{"formula": "the aqueous equilibrium [Bi(C6H4O2)(H2O)3]⁺ ⇌ [Bi(C6H4O2)(OH)(H2O)2] + H⁺", "case": "ligand, in any protonation state: catecholate", "xc": "r2SCAN-D4/SMD//B3LYP-D4 with no outer waters and a literature proton hydration energy", "remark": "the same calculation in ωB97M-V/SMD missed its lab check; the method's mean absolute error on like measurements is 4.0 log units", "−log Ka at 25 °C": 2.2}
{"formula": "the aqueous equilibrium [Ce(H2PO4)2(H2O)6]⁺ ⇌ [Ce(HPO4)(H2PO4)(H2O)4] + 2 H2O + H⁺", "case": "ligand, in any protonation state: phosphate", "xc": "LC-ωPBE-D3(BJ)/SMD//B3LYP-D4 with no outer waters and a literature proton hydration energy", "remark": "the same calculation in ωB97M-V/SMD missed its lab check; the method's mean absolute error on like measurements is 4.1 log units", "−log Ka at 25 °C": 3.6}
{"formula": "acid–base equilibrium [Au(CH3N5)(OH)(H2O)2]²⁺ ⇌ H⁺ + [Au(CH3N5)(OH)2(H2O)]⁺ in aqueous medium", "case": "ligand, in any protonation state: 5-aminotetrazolate", "xc": "LC-ωPBE-D3(BJ)/SMD//B3LYP-D4 with no outer waters and a literature proton hydration energy", "remark": "the same calculation in ωB97M-V/SMD missed its lab check; the method's mean absolute error on like measurements is 4.1 log units", "−log Ka at 25 °C": -6.9}
{"formula": "the aqueous equilibrium [Au(CH2N5)(H2O)] ⇌ [Au(CH2N5)(OH)]⁻ + H⁺", "case": "ligand, in any protonation state: 5-aminotetrazolate", "xc": "PBE0-D3(BJ)/SMD//B3LYP-D4 with no outer waters and a literature proton hydration energy", "remark": "the same calculation in ωB97M-V/SMD missed its lab check; the method's mean absolute error on like measurements is 4.1 log units", "−log Ka at 25 °C": 5.7}